When the aqueous cleavage of the Si-Si bond of Si(OH)3-SiH3 (a cluster model of silicon) by OH⁻ (6 further explicit waters, etchant at 1 mol/L, associative path) is calculated with B3LYP-D4/C-PCM (remark: this method missed its lab check), the Gibbs free energy increase at 25 °C between the two points that define the ωB97M-V barrier is 69.4 kJ/mol.
When the aqueous cleavage of the Si-O bond of Si(SiH3)3-OH (a cluster model of silicon) by HF2⁻ (3 further explicit waters, etchant at 1 mol/L, associative path) is calculated with B3LYP-D4/C-PCM (remark: this method missed its lab check), the Gibbs free energy increase at 25 °C between the two points that define the ωB97M-V barrier is 65.8 kJ/mol.
When the aqueous cleavage of the Hf-N bond of Hf(OH)3-NHHf(OH)3 (a cluster model of the oxidised surface of a nitride of Hf) by HF2⁻ (3 further explicit waters, etchant at 1 mol/L, a path on which the metal first binds the new group) is calculated with B3LYP-D4/C-PCM (remark: this method missed its lab check; the metal has fewer neighbors than in many solids, so may react far more easily than its film; the metal may hold too few waters; ωB97M-V's barriers on metals are below measured ones; forms with a further bridge, which can be much lower, were left out), the Gibbs free energy increase at 25 °C between the two points that define the ωB97M-V barrier is 81.1 kJ/mol.
We ran B3LYP-D4/C-PCM on the breaking of the Hf-O bond in a cluster model of HfO2, Hf(OH)3-OHf(OH)3, on reaction with Cl⁻ in the aqueous phase (3 further explicit waters, etchant at 1 mol/L, a path on which the metal first binds the new group) (remark: this method missed its lab check; the metal has fewer neighbors than in many solids, so may react far more easily than its film; the metal may hold too few waters; ωB97M-V's barriers on metals are below measured ones; forms with a further bridge, which can be much lower, were left out) and found that its Gibbs free energy increase at 25 °C between the two points that define the ωB97M-V barrier is 51.9 kJ/mol.
We ran B3LYP-D4/C-PCM on the aqueous oxidation of the Si-H bond of Si(OSiH3)(SiH3)2-H (a cluster model of silicon's native oxide) by H2O2 (3 further explicit waters, etchant at 1 mol/L, multistep oxidation) (remark: this method missed its lab check) and found that its Gibbs free energy increase at 25 °C between the two points that define the ωB97M-V barrier is 120.5 kJ/mol.
We ran B3LYP-D4/C-PCM on the aqueous cleavage of the Sn-O bond of Sn(OH)3-OGa(OH)2(H2O) (a cluster model of an oxide of In, Ga, Zn or Sn, such as IGZO or ITO) by F⁻ (3 further explicit waters, etchant at 1 mol/L, a path on which the metal first binds the new group) (remark: this method missed its lab check; the metal has fewer neighbors than in many solids, so may react far more easily than its film; the metal may hold too few waters; ωB97M-V's barriers on metals are below measured ones; forms with a further bridge, which can be much lower, were left out) and found that its Gibbs free energy increase at 25 °C between the two points that define the ωB97M-V barrier is 45.5 kJ/mol.
We ran B3LYP-D4/C-PCM on the wet-etch step in which HF and H3O⁺ in water jointly break the Si-O bond of the SiO2 cluster model Si(OSiH3)F2-OSiH3 (3 further explicit waters, etchant at 1 mol/L, its parts already together, associative path) (remark: this method missed its lab check) and found that its Gibbs free energy increase at 25 °C between the two points that define the ωB97M-V barrier is 61.2 kJ/mol.
We ran B3LYP-D4/C-PCM on the Si–N scission reaction between F⁻ and a water-solvated silicon nitride cluster (SiF3-NH2) (3 further explicit waters, etchant at 1 mol/L, associative path) (remark: this method missed its lab check; rough, as its top isn't a saddle; ωB97M-V's Si-N barriers are far below those from measured etch rates) and found that its Gibbs free energy increase at 25 °C between the two points that define the ωB97M-V barrier is 37.3 kJ/mol.